{"compound": "CoPdNi4", "space_group": "P3m1", "system": "(11-20) surface, 5.1 Å film", "method": "HSEsol", "remark": "doubtful: the run may have ended in a false, metastable or unconverged electronic or spin state", "work function Φ [eV]": 4.34}